Simulation summary

formula; space group; system; theory; ΔE_f [eV]
SrAu5; P6/mmm, no. 191; neutral V_Au defect (8-fold site), 54-atom cell, Au-rich; r2SCAN; 0.7
Ge3Si13; Cm, no. 8; neutral V_Ge defect (next to 3 Ge and 1 Si), 32-atom cell, Ge-rich; PET-MAD-S 1.6 (machine-learned potential); 3.1